Computed values

* BaSO3 in P21/m: r2SCAN meta-GGA Hill-averaged shear modulus G_H 29.03 GPa, modulus of elasticity (Hill average) 74.24 GPa, Hill-averaged Poisson ratio 0.279, aggregate compressional wave velocity V_P 4.622 km s⁻¹, transverse acoustic velocity v_T in polycrystalline form 2.561 km s⁻¹
* tetragonal Ti-Ta-Ir compound Ti2TaIr in P4_2/mmc: PET-MAD-S 1.6 (machine-learned potential) Hill-averaged shear modulus G_H 64.23 GPa, modulus of elasticity (Hill average) 171.1 GPa, single-crystal elastic constant C11 251.6 GPa, single-crystal elastic constant C12 144.0 GPa, single-crystal elastic constant C13 111.1 GPa, single-crystal elastic constant C33 293.1 GPa
* tetragonal W-Zn-Ga compound WZn2Ga in P4/mmm: PET-OMat-S (machine-learned potential) Hill-averaged shear modulus G_H 41.08 GPa, modulus of elasticity (Hill average) 112.2 GPa, single-crystal elastic constant C11 174.4 GPa, single-crystal elastic constant C12 129.0 GPa, single-crystal elastic constant C13 128.5 GPa, single-crystal elastic constant C33 148.3 GPa
* cubic Sc-Pt-Sn compound ScPtSn in F-43m: PET-OMAD-S (machine-learned potential) Hill-averaged shear modulus G_H 19.99 GPa, modulus of elasticity (Hill average) 56.59 GPa, single-crystal elastic constant C11 146.6 GPa, single-crystal elastic constant C12 93.80 GPa, single-crystal elastic constant C44 16.58 GPa, Hill-averaged Poisson ratio 0.415
* monoclinic Fr6H2Br3Cl in Cm: PET-MAD-S 1.6+D3(BJ) (machine-learned potential) Hill-averaged shear modulus G_H 5.42 GPa, modulus of elasticity (Hill average) 14.08 GPa, highest zone-center phonon frequency of the computed cell 479.8 cm⁻¹, Fr3HCl2–Fr3HBr2 mixing energy (P-3m1 endmembers as reference) 0.685 meV/atom, Hill-averaged Poisson ratio 0.298, aggregate compressional wave velocity V_P 1.861 km s⁻¹
* tetragonal magnesium tantalum antimonide (MgTaSb) in P4/nmm: PET-OMAD-S (machine-learned potential) (remark: doubtful: the cell is unstable against strain in DFT) Hill-averaged shear modulus G_H 29.02 GPa, modulus of elasticity (Hill average) 78.33 GPa, single-crystal elastic constant C11 115.2 GPa, single-crystal elastic constant C12 102.4 GPa, single-crystal elastic constant C13 49.23 GPa, single-crystal elastic constant C33 150.0 GPa
* MoWV8 in P-1: PET-OMat-S (machine-learned potential) Hill-averaged shear modulus G_H 27.44 GPa, modulus of elasticity (Hill average) 78.43 GPa, highest zone-center phonon frequency of the computed cell 249.7 cm⁻¹, MoV4–WV4 mixing energy (I4/m endmembers as reference) 0.431 meV/atom, Hill-averaged Poisson ratio 0.429, aggregate compressional wave velocity V_P 5.202 km s⁻¹
* trigonal Rh-Ni-Al compound RhNi2Al3 in P-3m1: SevenNet-l3i5 (machine-learned potential) Hill-averaged shear modulus G_H 36.96 GPa, modulus of elasticity (Hill average) 103.2 GPa, single-crystal elastic constant C11 235.7 GPa, single-crystal elastic constant C12 138.4 GPa, single-crystal elastic constant C13 119.2 GPa, single-crystal elastic constant C33 257.5 GPa
* rhombohedral Mg2Zn3STe4 in R3m: PET-OMAD-S+D3(BJ) (machine-learned potential) Hill-averaged shear modulus G_H 17.01 GPa, modulus of elasticity (Hill average) 45.71 GPa, single-crystal elastic constant C11 74.28 GPa, single-crystal elastic constant C12 33.90 GPa, single-crystal elastic constant C13 32.41 GPa, single-crystal elastic constant C33 94.13 GPa
* tetragonal zirconium titanium lead phosphide (Zr2Ti2PbP) in I4mm: MACE-MPA-0 (machine-learned potential) Hill-averaged shear modulus G_H 55.78 GPa, modulus of elasticity (Hill average) 147.2 GPa, single-crystal elastic constant C11 167.1 GPa, single-crystal elastic constant C12 116.3 GPa, single-crystal elastic constant C13 116.4 GPa, single-crystal elastic constant C33 198.8 GPa
* tetragonal CuTl3P2Te2 in P-4m2: PET-OMat-S+D3(BJ) (machine-learned potential) Hill-averaged shear modulus G_H 18.30 GPa, modulus of elasticity (Hill average) 48.69 GPa, single-crystal elastic constant C11 75.37 GPa, single-crystal elastic constant C12 27.62 GPa, single-crystal elastic constant C13 40.69 GPa, single-crystal elastic constant C33 61.51 GPa
* monoclinic Au2In2S3Se in C2: PET-MAD-S 1.6 (machine-learned potential) Hill-averaged shear modulus G_H 12.43 GPa, modulus of elasticity (Hill average) 31.72 GPa, Hill-averaged Poisson ratio 0.276, aggregate compressional wave velocity V_P 2.467 km s⁻¹, transverse acoustic velocity v_T in polycrystalline form 1.373 km s⁻¹, Debye temperature Θ_D from the average sound velocity 155.4 K